DFT results

Within HSE06 hybrid DFT, tetragonal TaCr7 in #139 (at p = 6 GPa) is found to have a calculated band-gap energy of 0.0 eV.

monoclinic PNO2F6 in #12 was studied in HSE06+D3, where its atomic volume equals 12 Å³ per atom.